hydroxylated m-HfO2(-111) with terminal and bridging OH coverages of 2.3 and 2.3 nm⁻², surface O atom (bonded to 2 Hf, and to Si of the adsorbate; 0.6 Å below the adsorbate-free surface's top heavy atom) beside reacted SiI4 (split into I3Si (on Hf and O) and I (on Hf)), coverage 0.76 per nm² | r²SCAN+rVV10 (remark: other products may be lower) | distance from O to its nearest bonded Hf neighbour: 2.20 Å | longest O-Hf bond distance: 2.26 Å | distance from surface O to the bonded Si atom of the adsorbate: 1.60 Å